When the (021) surface of Zr3CdO [Cmcm] is calculated with r2SCAN, the surface energy is 1.58 J/m2.
We ran r²SCAN+rVV10 on the (001) surface of Tl2CeSe3 [P21/m] and found that its surface energy is 0.25 J/m2.
We ran r2SCAN on a (100)-oriented tetragonal Mn6RhPt surface [P4/mmm] and found that its surface energy is 1.98 J/m2.
When a (100)-oriented orthorhombic Y3BeGe2 surface [Pnma] is calculated with r²SCAN+rVV10, the surface energy is 1.39 J/m2.
When the (112) surface of Sc2PdIn8 [P4/mmm] is calculated with r2SCAN, the surface energy is 0.70 J/m2.
When a (111)-oriented tetragonal La4BiTe7 surface [P-4m2] is calculated with r²SCAN+rVV10, the surface energy is 0.62 J/m2.
We ran r2SCAN on the (10-10) surface of sudburyite (PdSb) [P63/mmc] and found that its surface energy is 0.74 J/m2.
When a (31-1)-oriented monoclinic Sc5O7 surface [C2/m] is calculated with r2SCAN, the surface energy is 1.30 J/m2.
When a (05-54)-oriented rhombohedral K4MnBr6 surface [R-3c] is calculated with r2SCAN, the surface energy is 0.21 J/m2.
When a (0001)-oriented rhombohedral YB surface [R-3m] is calculated with r²SCAN+D4, the surface energy is 1.00 J/m2.
We ran r2SCAN on a (110)-oriented cubic BAs surface and found that its surface energy is 1.60 J/m2.
When a (20-1)-oriented monoclinic Cu2ZnGeTeS3 surface [Cm] is calculated with r²SCAN+rVV10 (remark: may be polar), the surface energy is 0.61 J/m2.